Simulation summary

PBE0-D3(BJ)//ωB97X-D3(BJ) run on gaseous SiHMeCl, name: chlorohydrido(methyl)silicon (remark: this method's mean absolute error is over its lab check's limit) finished: adiabatic electron affinity Eea = 1.51 eV
scalar-relativistic ωB97M-V run on isolated neutral F–Zr diatomic system, lowest electronic state found, unrestricted calculation (remark: unlike r2SCAN's) finished: net unpaired electron count at an internuclear distance of 1.1 Å = 1, net unpaired electron count at an internuclear distance of 1.2 Å = 1, net unpaired electron count at an internuclear distance of 1.5 Å = 1, net unpaired electron count at an internuclear distance of 1.6 Å = 1
r²SCAN + transition-state theory run on an O vacancy holding one H in amorphous Ga-Zn oxide (Ga:Zn = 2:1), mean over sites (remark: a learned potential made the glass; not checked against measurements) finished: log10(k/s⁻¹) for the lowest-barrier M–H → hydroxyl conversion at 100 °C, q = +1 = -3.2, log10(k/s⁻¹) for the lowest-barrier M–H → hydroxyl conversion at 250 °C, q = +1 = 1.4, log10(k/s⁻¹) for the lowest-barrier M–H → hydroxyl conversion at 400 °C, q = +1 = 4.0
HSE06 run on O_ad on free-standing ML 2H-MoSe2 (remark: the same atoms are lower as another defect; such sites, shapes and spins missed their lab check) finished: vertical height of O above the outermost atomic layer of the monolayer, charge state -1 = 1.47 angstrom, Bader net charge on oxygen in charge state -1 = -1.02 e
B3LYP-D4/C-PCM with no outer waters run on CH3N4⁺ cation in water, singlet, protonated at ring N ×2; ligand, in any protonation state: tetrazolate finished: bond distance d(N–H) for the H with the most positive atomic charge = 1.027 angstrom, zero-point vibrational energy = 158.2 kJ mol⁻¹
HSE06 ΔSCF on r²SCAN+rVV10 geometries run on α-cristobalite SiO2(101) surface with 4.9 single silanol groups per nm², Ru atom (in C8H8O2Ru; bonded to 6 C, and to O of the surface) of the adsorbed product of the step Ru(chd)(CO)3 → Ru(chd)(CO)2* + CO (chd = 1,3-cyclohexadiene), adsorbed at an areal density of 0.61/nm² (remark: its lab check passed, but had no case like this; its calibration, in a metal, may not carry over; the product may have lower forms; less sure for a transition metal in a compound) finished: Ru 3d5/2 XPS peak position on a binding-energy scale zeroed at the adsorbate-free surface's vacuum level and calibrated with one measured line = 286.34 eV
harmonic transition-state theory on rev-vdW-DF2 run on dissociation of adsorbed CH2CHCHC into CHCHCHC* and H* on Si-terminated NbSi2(10-12) (remark: this method missed its lab check on barriers) finished: log10 of the forward rate coefficient in s⁻¹ at 200 °C = 6.3, log10 of the forward rate coefficient in s⁻¹ at 300 °C = 7.5, log10 of the forward rate coefficient in s⁻¹ at 400 °C = 8.4, log10 kb (s⁻¹ per site, unit coverages) at 300 °C = 3.1
HSE06 on r²SCAN geometries run on amorphous InGaZnO4 cooled from the melt at 270 K/ps, O atom (bonded to 2 In, 1 Ga and 1 Zn; 2.79 Å from the defect) at an O vacancy holding two H (charge +2; as one H on metal and a hydroxyl; the missing O was bonded to 2 In and 2 Zn; nearest metals Zn at 1.7 Å, Zn at 1.9 Å, In at 2.9 Å, In at 3.4 Å and Ga at 3.5 Å) (remark: such values missed their lab check; a learned potential made the glass; includes a lasting rearrangement of the glass) finished: NQCC C_Q for ¹⁷O = 2.03 MHz
HSE06 on r²SCAN+rVV10 geometries run on Si-doped brookite TiO2 (1 Si on Ti sites per 8 f.u.), unstressed P1 phase (remark: not checked against measurements; the brookite cell's phonons weren't tested) finished: calculated energy gap = 3.83 eV
r²SCAN-D4//ωB97X-D3(BJ) run on reaction CF3CF2CH3(g) + e⁻ → CH3CF2⁺(g) + CF3(g) + 2e⁻, parent molecule: 1,1,1,2,2-pentafluoropropane finished: 0 K thermochemical threshold energy = 11.52 eV
HSE06 on r²SCAN geometries run on amorphous In-Ga-Zn oxide (In:Ga:Zn = 3:1:1), In atom (bonded to 6 O; 3.34 Å from the defect) at interstitial H (charge +1; as a hydroxyl; nearest metals In at 2.4 Å, In at 2.5 Å, In at 2.6 Å, Ga at 3.1 Å and In at 3.1 Å) (remark: such values missed their lab check, which had only other elements; a learned potential made the glass) finished: indium-115 quadrupolar coupling C_Q = 212 MHz
r²SCAN+rVV10 run on hydroxylated monoclinic HfO2(-111) with 2.3×10¹⁴ cm⁻² terminal and 2.3×10¹⁴ cm⁻² bridging OH groups, reaction O-H* + SiMe3(NC4H8) → O-SiMe3* + pyrrolidine (first ligand exchange), 1.31 nm² supercell finished: Bader charge on the reacting O atom in the transition state = -1.28 e, Bader charge on the reacting H atom in the transition state = 0.50 e, Bader charge on the reacting Si atom in the transition state = 2.97 e, Bader charge on the reacting N atom in the transition state = -1.35 e
ωB97X-D3(BJ) run on gaseous FeCl2⁺, sextet, cation of: iron dichloride finished: harmonic frequency 1 of 3 (lowest to highest) = 76 cm^-1, harmonic frequency 2 of 3 (lowest to highest) = 449 cm^-1, harmonic frequency 3 of 3 (lowest to highest) = 586 cm^-1
transition-state theory on ωB97M(2)//PBE0-D3(BJ) run on the gas-phase reaction SeH(OEt) → Se + EtOH (remark: not checked against measurements; the products need a change of spin) finished: log10 k∞ (s⁻¹) at 200 °C = -5.6, log10 k∞ (s⁻¹) at 300 °C = -2.3, log10 k∞ (s⁻¹) at 400 °C = 0.0
r2SCAN run on amorphous InGaZnO_x (In/Ga/Zn molar ratio 2/1/2), O atom (bonded to 1 In, 1 Ga and 1 Zn; 3.39 Å from the defect) at an O vacancy holding one H (charge +1; as H on metal; the missing O was bonded to 3 In; nearest metals In at 2.1 Å, In at 2.1 Å, In at 2.6 Å, In at 3.3 Å and Zn at 3.5 Å) (remark: such values missed their lab check; a learned potential made the glass) finished: NQCC C_Q for ¹⁷O = 3.65 MHz, EFG asymmetry parameter η = 0.75
r2SCAN run on t-phase Hf0.5Zr0.5O2 (space group P42/nmc), epitaxially strained to the (011) plane of the polar phase at -3% biaxial strain, in its own lowest-energy orientation, single Hf16Zr16O64 SQS (remark: not checked against measurements; the tetragonal cell is distorted, and is tetragonal only on average) finished: direction-averaged optical permittivity = 4.65
rev-vdW-DF2 run on decomposition of surface-bound CH3C(CH3)C(CH3)CH3 to surface-bound CH3C(CH2)C(CH3)CH3 and hydrogen adatom on Ru(10-11) (remark: not checked against measurements) finished: ΔE of reaction with adsorbates at infinite separation = -0.60 eV
r²SCAN+rVV10 run on hydroxylated α-Al2O3(0001), with 15.3 bridging OH per nm², band of the O-H stretch of weakly hydrogen-bonded OH bonded to two Al (2 modes per cell) at the reacting site after the step O-H* + SiMe3(NMe2) → O-SiMe3* + HNMe2, 1.4 nm² cell (remark: such values missed their lab check in r2SCAN+rVV10; the product may have lower forms; rough for a hydrogen-bonded group) finished: fundamental frequency in the Morse oscillator model = 3672 cm^-1
r²SCAN+rVV10 run on otherwise clean Si(001)-2×1, with its top layer of Ge, reaction GeH2* → GeH* + H* (decomposition of an adsorbed fragment; the group's H moves to a surface Ge atom that is bonded to its site) bridging neighbouring atoms of two dimers in one row (Ge and Ge), 2.36 nm² cell (remark: the reference surface relaxed to a lower form) finished: d(H-Ge) of the new bond, product = 1.54 angstrom
HSE06 on r²SCAN+rVV10 geometries run on single-layer GaSe stacked on polar single-layer Ga2Se3 with the α-In2Se3 structure, 1×1/1×1 stacking, polar layer strained to match, polarization pointing toward GaSe on its tetrahedral side (remark: not checked against measurements) finished: VBM with respect to the top-side vacuum level (at 0.28 of the way from Γ to M) = -5.238 eV, contribution of layer 1 from the bottom to the valence band maximum = 100 %, contribution of layer 2 from the bottom to the valence band maximum = 0.00 %, zone-center conduction-band minimum (CBM) measured from the upper-surface vacuum level = -3.526 eV, contribution of layer 1 from the bottom to the conduction band minimum = 42 %, contribution of layer 2 from the bottom to the conduction band minimum = 58 %
B3LYP-D4/C-PCM with no outer waters run on [La(C2H6O7P2)(H2O)6]+ in aqueous media, square antiprismatic, singlet, ligand bound by 2 phosphoryl O, protonated at alcohol O and phosphoryl O ×2; ligand, in any protonation state: 1-hydroxyethane-1,1-diphosphonate finished: maximum harmonic frequency ω_max = 3839 cm^-1
harmonic transition-state theory on RPBE//rev-vdW-DF2 run on fragmentation of Cu(111)-bound SiH2OC(CF3)(CHC(CF3)(O)) into SiH2 and hexafluoroacetylacetonate (hfac) adsorbates, hfac: hexafluoroacetylacetonate finished: log10 of the forward rate coefficient in s⁻¹ at 200 °C = 5.5, log10 of the forward rate coefficient in s⁻¹ at 300 °C = 6.8, log10 of the forward rate coefficient in s⁻¹ at 400 °C = 7.7, log10 kb (s⁻¹ per site, unit coverages) at 300 °C = 12.3
HSE06 ΔSCF on r²SCAN geometries run on wurtzite AlN [P63mc], P on Al's site, charge +2, atom: Al with 4 N at 1.86 to 2.01 Å, 3.1 Å from the defect (remark: such values missed their lab check, which had only other elements) finished: EB(Al 2p) − EB(Al 2p, perfect crystal) = 1.25 eV
LDA run on polar orthorhombic (Pca21) ZrO2 with Mg on 3.12% of the cation sites and compensating vacancies on 1.56% of the O sites, clamped to the polar phase's (111) plane at -2% biaxial strain, in its own lowest orientation, one quasi-random Zr31MgO63 cell (remark: not checked against measurements) finished: energy relative to the polar o-phase (Pca2_1) film = 0.0 meV per formula unit